When the second transition structure in the reaction where the HF2⁻ anion cleaves the Si–N bond of SiF3–N(SiH3)2 (a molecular model of silicon nitride) in water (4 further explicit waters, etchant at 1 mol/L, associative path; at this point: Si-F forms and H transfer) is calculated with ωB97M-V/SMD//B3LYP-D4, the Wiberg index of the scissile Si–N bond to the leaving group is 0.65, the IAO net charge q(Si) of the central atom is 1.96 e, the net atomic charge of the leaving N from IAO population analysis is -1.35 e and the Wiberg bond order (WBO) of the forming silicon–fluorine bond is 0.17.

When the third transition state of the Si-N cleavage reaction in the aqueous etching of SiCN by HF (modeled with the SiF3-NHSi(CH3)3 cluster) (3 further explicit waters, etchant at 1 mol/L, associative path; at this point: Si-O forms) is calculated with ωB97M-V/SMD//B3LYP-D4, the Wiberg index of the scissile Si–N bond to the leaving group is 0.56, the IAO net charge q(Si) of the central atom is 2.03 e, the net atomic charge of the leaving N from IAO population analysis is -0.94 e and the Wiberg bond order (WBO) of the forming silicon–oxygen bond is 0.05.

We ran ωB97M-V/SMD//B3LYP-D4 on the third transition state in the aqueous cleavage of the Si-N bond of Si(NH2)F2-NHSiH3 (a cluster model of silicon nitride) by HF with HCl (3 further explicit waters, etchant at 1 mol/L, its parts already together, associative path; at this point: Si-O forms) and found that its Wiberg index of the scissile Si–N bond to the leaving group is 0.53, its IAO net charge q(Si) of the central atom is 2.00 e, its net atomic charge of the leaving N from IAO population analysis is -0.94 e and its Wiberg bond order (WBO) of the forming silicon–oxygen bond is 0.05.

When the third saddle point on the path by which the OH⁻ anion cleaves the Si–N bond of the silicon nitride model compound Si(NH2)3-NH2 in water (6 further explicit waters, etchant at 1 mol/L, associative path; at this point: Si-N breaks and H transfer) is calculated with ωB97M-V/SMD//B3LYP-D4, the Wiberg index of the scissile Si–N bond to the leaving group is 0.21, the IAO net charge q(Si) of the central atom is 1.75 e and the net atomic charge of the leaving N from IAO population analysis is -0.81 e.

We ran ωB97M-V/SMD//B3LYP-D4 on the second intermediate in the aqueous cleavage of the Si-N bond of Si(NH2)2F-NHSiH3 (a cluster model of silicon nitride) by OH⁻ (6 further explicit waters, etchant at 1 mol/L, associative path; at this point: adduct) and found that its Wiberg index of the scissile Si–N bond to the leaving group is 0.36, its IAO net charge q(Si) of the central atom is 1.80 e, its net atomic charge of the leaving N from IAO population analysis is -0.95 e and its Si-O WBO (newly formed bond) is 0.70.

We ran ωB97M-V/SMD//B3LYP-D4 on the second transition state in the aqueous cleavage of the Si-N bond of Si(NH2)2-NH in the ring Si(NH2)2NH(SiH2NH) (a cluster model of silicon nitride) by water (helped by H3PO4) (3 further explicit waters, etchant at 1 mol/L, associative path; at this point: H transfer) and found that its Wiberg index of the scissile Si–N bond to the leaving group is 0.60, its IAO net charge q(Si) of the central atom is 1.71 e and its net atomic charge of the leaving N from IAO population analysis is -1.18 e.

When the fourth transition state in the aqueous cleavage of the Si-N bond of SiF3-NHSi(NH2)3 (a cluster model of silicon nitride) by F⁻ (3 further explicit waters, etchant at 1 mol/L, associative path; at this point: H transfer) is calculated with ωB97M-V/SMD//B3LYP-D4, the Wiberg index of the scissile Si–N bond to the leaving group is 0.46, the IAO net charge q(Si) of the central atom is 1.94 e and the net atomic charge of the leaving N from IAO population analysis is -1.05 e.

We ran ωB97M-V/SMD//B3LYP-D4 on the third first-order saddle point for F⁻-induced rupture of the Si-N bond in a Si(OH)3-N(CH3)SiH3 cluster representing SiCN, in aqueous solution (3 further explicit waters, etchant at 1 mol/L, associative path; at this point: H transfer) and found that its Wiberg index of the scissile Si–N bond to the leaving group is 0.34, its IAO net charge q(Si) of the central atom is 1.87 e and its net atomic charge of the leaving N from IAO population analysis is -0.78 e.

When the third stable intermediate on the aqueous H3PO4 pathway for Si-N bond breaking in Si(NH2)2(OH)-NHSiH3 as a cluster model of silicon nitride (no further explicit waters, etchant at 1 mol/L, associative path; at this point: adduct) is calculated with ωB97M-V/SMD//B3LYP-D4, the Wiberg index of the scissile Si–N bond to the leaving group is 0.45, the IAO net charge q(Si) of the central atom is 1.79 e and the net atomic charge of the leaving N from IAO population analysis is -0.94 e.

We ran ωB97M-V/SMD//B3LYP-D4 on the transition state in the aqueous cleavage of the Si-N bond of Si(OH)3-NHSiH3 (a cluster model of silicon nitride) by water (no further explicit waters, etchant at 1 mol/L, direct path with no adduct; at this point: Si-O forms and Si-N breaks) and found that its Wiberg index of the scissile Si–N bond to the leaving group is 0.15, its IAO net charge q(Si) of the central atom is 1.84 e, its net atomic charge of the leaving N from IAO population analysis is -0.99 e and its Wiberg bond order (WBO) of the forming silicon–oxygen bond is 0.37.

We ran ωB97M-V/SMD//B3LYP-D4 on the third intermediate in the aqueous cleavage of the Si-N bond of Si(OSiH3)2(NH2)-NHSiH3 (a cluster model of silicon oxynitride) by HF2⁻ with NH4⁺ (3 further explicit waters, etchant at 1 mol/L, its parts already together, associative path; at this point: adduct) and found that its Wiberg index of the scissile Si–N bond to the leaving group is 0.45, its IAO net charge q(Si) of the central atom is 1.85 e and its net atomic charge of the leaving N from IAO population analysis is -0.94 e.

When the second intermediate in the aqueous cleavage of the Si-N bond of Si(NH2)(OH)2-N(SiH3)2 (a cluster model of silicon nitride) by HO2⁻ (keeping its O-O bond) (3 further explicit waters, etchant at 1 mol/L, associative path; at this point: adduct) is calculated with ωB97M-V/SMD//B3LYP-D4, the Wiberg index of the scissile Si–N bond to the leaving group is 0.59, the IAO net charge q(Si) of the central atom is 1.81 e and the net atomic charge of the leaving N from IAO population analysis is -1.33 e.

We ran ωB97M-V/SMD//B3LYP-D4 on TS4 for the aqueous cleavage of the Si-N bond in the SiF3-N(CH3)SiH3 cluster model of SiCN by HF (3 further explicit waters, etchant at 1 mol/L, associative path; at this point: Si-N breaks and H transfer) and found that its Wiberg index of the scissile Si–N bond to the leaving group is 0.04, its IAO net charge q(Si) of the central atom is 2.05 e and its net atomic charge of the leaving N from IAO population analysis is -0.85 e.

When the first transition state for breaking the Si-N bond of the cluster Si(NHSiH3)(NH2)2-NHSiH3 (modelling silicon nitride) with HF2⁻ and NH4⁺ in water (3 further explicit waters, etchant at 1 mol/L, its parts already together, associative path; at this point: Si-F forms) is calculated with ωB97M-V/SMD//B3LYP-D4, the Wiberg index of the scissile Si–N bond to the leaving group is 0.81, the IAO net charge q(Si) of the central atom is 1.75 e, the net atomic charge of the leaving N from IAO population analysis is -1.18 e and the Wiberg bond order (WBO) of the forming silicon–fluorine bond is 0.14.

When the third transition state of HF attack on the silicon nitride model cluster SiF3-NHSiH3 in aqueous solution (Si–N cleavage pathway) (2 further explicit waters, etchant at 1 mol/L, associative path; at this point: Si-O forms) is calculated with ωB97M-V/SMD//B3LYP-D4, the Wiberg index of the scissile Si–N bond to the leaving group is 0.47, the IAO net charge q(Si) of the central atom is 2.05 e, the net atomic charge of the leaving N from IAO population analysis is -0.96 e and the Wiberg bond order (WBO) of the forming silicon–oxygen bond is 0.05.

When the third intermediate in the aqueous cleavage of the Si-N bond of SiF2-NH in the ring SiF2NH(SiH2NH) (a cluster model of silicon nitride) by water (helped by H3PO4) (3 further explicit waters, etchant at 1 mol/L, associative path; at this point: adduct) is calculated with ωB97M-V/SMD//B3LYP-D4, the Wiberg index of the scissile Si–N bond to the leaving group is 0.66, the IAO net charge q(Si) of the central atom is 1.85 e and the net atomic charge of the leaving N from IAO population analysis is -1.20 e.